Calculated properties

Calculations on the (11-20) surface of CrTiHfN3 (P3m1) (7.7 Å film) with HSE03 (remark: not the ground state; doubtful: this k-mesh is coarse for a metal) yield a workfunction of 3.43 eV.
With HSE12s, we obtain for the (110) surface of FeAuZn (P4/nmm) (8.3 Å film) a net magnetic moment μ of 1.06 μB/atom.
With DFT-r2SCAN, we obtain for Sn substituting for Al (site 1 of 2) in In5Al2P7 (P1) (1 in 4) a unit-cell parameter a of 4.150 Å, a b-axis lattice constant of 7.105 Å, a c-axis lattice parameter of 12.31 Å, an average distance from the impurity site to the 4 nearest atoms of 2.584 Å and a volumetric strain based on volume per atom of 2.348 %.
Calculations on ZrRh26 (Fm-3m, No. 225) with DFT-PBEsol yield an electronic density of states near the Fermi level (within about 0.4 eV) of 1.300 states/eV per atom.
With WC, we obtain for BaYB12 (P4/mmm, No. 123) an electronic density of states near the Fermi level (within about 0.4 eV) of 0.070 states/eV per atom.
Measurements on PtS2 (P-3m1) find a band gap of 0.95 eV (layer-type structure). Calculations on 1T-PtS2 (P-3m1) with DFT-PBEsol yield a theoretical largest energy gap near the Fermi level of 0.600 eV and a theoretical HOMO-LUMO gap of 0.600 eV.
Calculations on Nb-site Ca (Ca_Nb) (4-fold site) in Ba2Nb5O9 (P4/mmm, No. 123) (1 in 10) with DFT-r2SCAN yield a unit-cell parameter a of 4.187 Å, a c-axis lattice parameter of 12.35 Å, an average distance from the impurity site to the 4 nearest atoms of 2.235 Å and a volumetric strain based on volume per atom of 1.213 %.
With DFT-r2SCAN, we obtain for Ag-site Cd (Cd_Ag) in PtPd9Ag2 (P4/mmm, No. 123) (1 in 4) an electronic density of states near the Fermi level (within about 0.4 eV) of 1.222 states/eV per atom.
Calculations on a (100)-oriented surface of Pb5SSe2Te2 (I4mm, No. 107) (9.3 Å film) with DFT-HSE06 yield an ionization energy of 4.75 eV.
With DFT-HSE06, we obtain for the neutral Pt vacancy (V_Pt) (site 1 of 4) in Ca3LaPt8 (P3m1, No. 156) (36-atom cell, from the pure elements) (remark: doubtful: it includes the strain energy of another functional's geometry) a defect formation enthalpy ΔHf of 1.55 eV.
With optB88-vdW, we obtain for Hf5Ge3 (P63/mcm, No. 193) an electronic density of states near the Fermi level (within about 0.4 eV) of 0.506 states/eV per atom.
With HISS, we obtain for HfTa4VC4 (P2/m, No. 10) an electronic density of states near the Fermi level (within about 0.4 eV) of 0.250 states/eV per atom.
With DFT-r2SCAN, we obtain for a (100)-oriented surface of SrAu2Sn2 (P4/nmm, No. 129) (9.3 Å film) a surface energy σ of 0.66 J/m2.
Calculations on SbAs2Se6 (C2/c) with PET-MAD-S 1.6 (machine-learned potential) (remark: without LO-TO splitting) yield a highest phonon wavenumber at q = 0 (without LO–TO splitting) of 229 cm^-1.
With PET-OMat-S (machine-learned potential), we obtain for SrLaCoH6 (F-43m, No. 216) (remark: without LO-TO splitting) a highest phonon wavenumber at q = 0 (without LO–TO splitting) of 1231 cm^-1.
Calculations on Se-site P (P_Se) in CoSeBr (P-1, No. 2) (1 in 12) with r2SCAN+rVV10 yield a unit-cell parameter a of 3.426 Å, a b-axis lattice constant of 6.160 Å, a c-axis lattice parameter of 6.280 Å, an average distance from the impurity site to the 3 nearest atoms of 2.150 Å and a volumetric strain based on volume per atom of 0.000 %.
With HISS, we obtain for a (100)-oriented surface of MgPt2In (I4/mmm, No. 139) (4.2 Å film) a workfunction of 4.03 eV.
With r2SCAN+rVV10, we obtain for neutral antisite Mn on the Te sublattice (Mn_Te) in MnTe2S6 (C2/m, No. 12) (27-atom cell) a mean outward relaxation of the nearest neighbours around the defect of -0.276 Å and a maximum host-atom displacement of 0.534 Å.
With SOGGA11, we obtain for W3ReS7Se (P3m1, No. 156) an electronic density of states near the Fermi level (within about 0.4 eV) of 0.217 states/eV per atom.
Calculations on Hg-site Cd (Cd_Hg) in HgZn2Se3 (Cc, No. 9) (1 in 6) with r2SCAN+SOC (remark: doubtful: it includes the strain energy of another functional's geometry) yield a substitution energy of -0.97 eV.
Calculations on RbYIn2I6 (R3) with DFT-PBEsol yield a hole eff. mass (directional harmonic avg.) of 0.646 m_0, a polycrystalline shear modulus in the Voigt-Reuss-Hill approximation of 2.05 GPa, a VRH Young's modulus of 5.82 GPa, a C11 of 16.27 GPa, a C12 of 14.12 GPa and a C13 of 9.65 GPa.
Calculations on Sn substituting for Ni in InNiO3 (R3c) (1 in 8) with vdW-DF2 (remark: doubtful: it includes the strain energy of another functional's geometry) yield a substitution energy of -1.59 eV.
With vdW-DF-C09, we obtain for SrCaSCl2 (P2/m, No. 10) a volume per atom of 26.7 Å³ per atom.
With mBJ, we obtain for selenium trioxide (SeO3) (R-3c, No. 167) an effective mass of electrons of 0.68 m_0.